When a (100)-oriented surface of SrAuSi3 (space group I4mm) (6.6 Å thin film) is calculated with r²SCAN, the average nearest-neighbour interatomic distance is 2.646 Å, the extent of the slab's atomic coordinates along the surface normal is 4.605 Å and the shortest interatomic distance is 2.451 Å.
We ran GGA-PBEsol on a (001)-oriented surface of low cristobalite (SiO2) (8.8 Å thin film) and found that its average nearest-neighbour interatomic distance is 1.592 Å, its extent of the slab's atomic coordinates along the surface normal is 7.910 Å and its shortest interatomic distance is 1.524 Å.